* Sc4Zr2ZnGaC2 (space group I4/mmm): WC (remark: doubtful: it includes the strain energy of another functional's geometry) alloy formation enthalpy from the P4/mmm parent compounds Sc2ZrGaC and Sc2ZrZnC -12.31 meV per atom